Calculated properties

## HfRhIn (P-62m)
r2SCAN results
plasma frequency: 2.02 eV
rms Fermi velocity: 2.58 ×10⁵ m/s
resistivity times mean free path: 33.5 ×10⁻¹⁶ Ω m²
lowest plasma frequency: 1.79 eV
highest plasma frequency: 2.43 eV
resistivity times mean free path along best axis: 22.3 ×10⁻¹⁶ Ω m²